First-principles data

Calculations on Al₃As₄In₃Sb₂ (space group #8) with r2SCAN yield a calculated bandgap energy of 0.37 eV.

With r2SCAN, we obtain for AlFeGe (space group #62) a Poisson's ratio (Hill) of 0.253, a polycrystalline longitudinal sound velocity of 6.360 km s⁻¹, a v_t (polycrystal) of 3.660 km s⁻¹ and a Debye temperature Θ_D from the average sound velocity of 513.8 K.